Calculated properties

| formula | symmetry | case | functional | result |
|---|---|---|---|---|
| BeZn4S5 | I-4m2 | +2.4% biaxial strain in the (001) plane | AM05 | cell volume per atom 18.7 Å³/atom |
| ScSe | P63/mmc | - | DFT-HSE06 | mean density of states in a window of roughly ±0.2 eV centred on E_F 0.332 states/eV per atom |